When the band of the Si-O stretch of OH bonded to Si (the higher in wavenumber of 2 such; one mode per cell) at the reacting site before the step Zn-O-H* + Hf(NMe2)4 → Zn-O-Hf(NMe2)3* + HNMe2 (earlier: ZnMe2 binds at O-H and loses Me as CH4, then H2O replaces the grafted group's Me with OH, releasing CH4) on α-cristobalite SiO2(101) with 4.9 single silanols per nm² (1.6 nm² cell) is calculated with rev-vdW-DF2 (remark: not checked against measurements), the surface-normal component of the infrared intensity per cell is 82 km/mol.